| Compound | Space group | Theory | Average volume per atom [Å3/atom] |
|---|---|---|---|
| Hf<sub>2</sub>BSe MAX phase | - | r2SCAN meta-GGA | 16.9 |
| S<sub>2</sub>O<sub>2</sub>Cl<sub>6</sub> | No. 13 | r2SCAN+D3 | 25.6 |